First-principles data

Task: estimate the GGA-PBEsol result for α-PbO2-type TiO2 with 1 Be for Ti and 2 Ta for Ti in 16 formula units (lowest arrangement found, stress-free) (remark: the same calculation in r2SCAN+rVV10 missed its lab check; the rutile cell is partly reconstructed; the rutile cell can't hold a distortion that may lower it; the α-PbO2-type cell is partly reconstructed; these methods wrongly put other TiO2 phases below rutile; the α-PbO2-type cell's phonons weren't tested).
Answer: energy relative to the rutile phase -3.3 meV per formula unit

Task: estimate the r2SCAN+rVV10 result for anatase TiO2 with 1 In for Ti and 1 interstitial Li in 8 formula units (lowest arrangement found, stress-free) (remark: this method missed its lab check; these methods wrongly put other TiO2 phases below rutile).
Answer: energy relative to the rutile phase 12.1 meV per formula unit

Task: estimate the r2SCAN+rVV10 result for anatase TiO2 with 1 Al for Ti and 1 P for Ti in 16 formula units (lowest arrangement found, stress-free) (remark: this method missed its lab check; the rutile cell can't hold a distortion that may lower it; these methods wrongly put other TiO2 phases below rutile).
Answer: energy relative to the rutile phase 9.8 meV per formula unit

Q: What does HSE06 on r2SCAN+rVV10 geometries give for an anatase TiO2 supercell of 12 formula units with 4 Ti replaced by Al and 2 O vacancies (one quasi-random cell, stress-free) (remark: the same calculation in r2SCAN+rVV10 missed its lab check; these methods wrongly put other TiO2 phases below rutile)?
A: The energy relative to the rutile phase is -158.8 meV per formula unit.

Q: What does r2SCAN+rVV10 give for Sn-substituted anatase TiO2 (4 Sn on Ti sites per 8 formula units) (one quasi-random cell, stress-free) (remark: this method missed its lab check; these methods wrongly put other TiO2 phases below rutile)?
A: The energy relative to the rutile phase is 142.2 meV per formula unit.

Q: What does HSE06 on r2SCAN+rVV10 geometries give for Ti-site-substituted TiO2 of α-PbO2 type containing 1 Te per 8-formula-unit cell (stress-free) (remark: the same calculation in r2SCAN+rVV10 missed its lab check; these methods wrongly put other TiO2 phases below rutile; the α-PbO2-type cell's phonons weren't tested)?
A: The energy relative to the rutile phase is -14.2 meV per formula unit.

Task: estimate the DFT-LDA result for (Y, Mo) co-doped anatase TiO2 (2 Y_Ti + 1 Mo_Ti in 8 f.u.) (lowest arrangement found, stress-free) (remark: the same calculation in r2SCAN+rVV10 missed its lab check; the anatase cell is partly reconstructed; these methods wrongly put other TiO2 phases below rutile).
Answer: energy relative to the rutile phase -95.3 meV per formula unit

Task: estimate the r2SCAN+rVV10 result for brookite TiO2 with 4 Hf for Ti in 8 formula units (one quasi-random cell, stress-free) (remark: this method missed its lab check; these methods wrongly put other TiO2 phases below rutile; the brookite cell's phonons weren't tested).
Answer: energy relative to the rutile phase -17.6 meV per formula unit

Q: What does r2SCAN+rVV10 give for an anatase TiO2 supercell of 8 formula units with 1 Ti replaced by Ba and 1 O vacancy (lowest arrangement found, stress-free) (remark: this method missed its lab check; the rutile cell is partly reconstructed; the anatase cell is probably only metastable; the anatase cell is partly reconstructed; these methods wrongly put other TiO2 phases below rutile)?
A: The energy relative to the rutile phase is -97.4 meV per formula unit.

Task: estimate the r2SCAN+rVV10 result for an α-PbO2-type TiO2 supercell of 8 formula units with 2 Ti replaced by Y and another 1 by W (lowest arrangement found, stress-free) (remark: this method missed its lab check; the α-PbO2-type cell is partly reconstructed; these methods wrongly put other TiO2 phases below rutile; the α-PbO2-type cell's phonons weren't tested).
Answer: energy relative to the rutile phase -233.0 meV per formula unit

Task: estimate the HSE06 on r2SCAN+rVV10 geometries result for an α-PbO2-type TiO2 supercell of 8 formula units with 2 Ti replaced by La and another 1 by W (lowest arrangement found, stress-free) (remark: the same calculation in r2SCAN+rVV10 missed its lab check; the rutile cell is partly reconstructed; the α-PbO2-type cell is partly reconstructed; these methods wrongly put other TiO2 phases below rutile; the α-PbO2-type cell's phonons weren't tested).
Answer: energy relative to the rutile phase -163.4 meV per formula unit

Q: What does DFT-LDA give for anatase TiO2 with 1 Ba for Ti and 2 interstitial H in 8 formula units (lowest arrangement found, stress-free) (remark: the same calculation in r2SCAN+rVV10 missed its lab check; the rutile cell is partly reconstructed; these methods wrongly put other TiO2 phases below rutile)?
A: The energy relative to the rutile phase is -111.8 meV per formula unit.

Q: What does GGA-PBEsol give for an α-PbO2-type TiO2 supercell of 16 formula units with 1 Ti replaced by Al and another 1 by V (lowest arrangement found, stress-free) (remark: the same calculation in r2SCAN+rVV10 missed its lab check; these methods wrongly put other TiO2 phases below rutile; the α-PbO2-type cell's phonons weren't tested)?
A: The energy relative to the rutile phase is -21.9 meV per formula unit.

Q: What does HSE06 on r2SCAN+rVV10 geometries give for α-PbO2-type TiO2 with 1 Ca for Ti and 2 Ta for Ti in 16 formula units (lowest arrangement found, stress-free) (remark: the same calculation in r2SCAN+rVV10 missed its lab check; the rutile cell can't hold a distortion that may lower it; these methods wrongly put other TiO2 phases below rutile; the α-PbO2-type cell's phonons weren't tested)?
A: The energy relative to the rutile phase is -26.5 meV per formula unit.

Task: estimate the HSE06 on r2SCAN+rVV10 geometries result for Sc-doped α-PbO2-type TiO2 (2 Sc_Ti + 1 V_O per 8 f.u.) (lowest arrangement found, stress-free) (remark: the same calculation in r2SCAN+rVV10 missed its lab check; the α-PbO2-type cell is partly reconstructed; these methods wrongly put other TiO2 phases below rutile; the α-PbO2-type cell's phonons weren't tested).
Answer: energy relative to the rutile phase 33.5 meV per formula unit

Q: What does HSE06 on r2SCAN+rVV10 geometries give for baddeleyite-type TiO2 with 6 Zr for Ti in 8 formula units (one quasi-random cell, stress-free) (remark: not checked against measurements; these methods wrongly put other TiO2 phases below rutile; the baddeleyite-type cell's phonons weren't tested)?
A: The energy relative to the rutile phase is -63.7 meV per formula unit.